Simulation summary

r²SCAN+rVV10 run on 6H SiC(0001)B on Fm-3m ZrO2(111) finished: interface separation energy = 2.54 J/m², smallest cross-interface atomic separation = 1.95 Å, interface dipole (ID) = 1.67 eV
r²SCAN+rVV10 run on Ti3Al(10-10)/KYS2(10-14) stack finished: smallest cross-interface atomic separation = 2.42 Å, interface dipole (ID) = 0.918 eV
r²SCAN+rVV10 run on MgO(100)/ZrGeO4(112) stack, lattice match 2 finished: interface separation energy = 1.43 J/m², smallest cross-interface atomic separation = 1.93 Å, interface dipole (ID) = -1.35 eV
r²SCAN+rVV10 with HSE06 band edges run on LaLuO3(100)/ZrOS(110) junction finished: VBO (LaLuO3 relative to ZrOS) = -1.19 eV, CBO (LaLuO3 relative to ZrOS) = 1.89 eV
HSE06 + SOC run on Al0.5Ga0.5As0.5P0.5/MgS (substrate: GaAs(110)) finished: VBO (Al0.5Ga0.5As0.5P0.5 relative to MgS) = 2.33 eV, computed Eg(Al0.5Ga0.5As0.5P0.5) = 1.98 eV, computed Eg(MgS) = 4.53 eV
HSE06 + SOC run on MgSe/GaAs0.25Sb0.75 on InP(110) finished: VBO (MgSe relative to GaAs0.25Sb0.75) = -2.60 eV, computed Eg(MgSe) = 3.53 eV, computed Eg(GaAs0.25Sb0.75) = 0.669 eV
r²SCAN+rVV10 run on PtGe2(010)/AlN(10-10) stack (remark: this method failed a lab check: work of separation) finished: interface separation energy = 1.59 J/m²
r²SCAN+rVV10 run on NaH(100)/Ca3BiN(110) stack, lattice match 2 finished: interface separation energy = 0.399 J/m², smallest cross-interface atomic separation = 2.33 Å, interface dipole (ID) = -0.319 eV
r²SCAN+rVV10 run on Nb2GaC(0001)/AlN(0001)A stack (remark: this method failed a lab check: work of separation) finished: interface separation energy = 4.47 J/m²
r²SCAN+rVV10 run on La2O2S(0001)/LaBr3(10-10) stack finished: interface separation energy = 0.185 J/m², smallest cross-interface atomic separation = 3.02 Å, interface dipole (ID) = 0.186 eV
r²SCAN+rVV10 run on Al(111)/La2SiO5(100) stack (remark: this method failed a lab check: work of separation) finished: interface separation energy = 1.03 J/m²
G0W0 with spin-orbit coupling run on CsRb2YNb2O8 [P-3m1] finished: computed bandgap = 6.90 eV